First-principles data

At the DFT-PBEsol level, a (11-20)-oriented trigonal Cd2SeTe surface (space group P3m1, trigonal) (11.1 Å thick) shows a surface energy of 0.24 J/m2.
According to r²SCAN+rVV10, a nanosheet of trigonal Zr2HfSe6 (space group P-31m, trigonal) (2-layer stack) has an ionization energy of 5.83 eV.
At the DFT (LDA) level, a (0 1 0)-oriented MnP-type NiGe surface (5.2 Å thick) shows a density of states within about 0.4 eV of the Fermi level of 0.518 states/eV per atom.
At the PBE+D3(BJ) level, a (11-20)-oriented rhombohedral NaSbSeTe surface (space group R3m, rhombohedral) (10.6 Å thick) shows a theoretical smallest direct gap of 0.832 eV.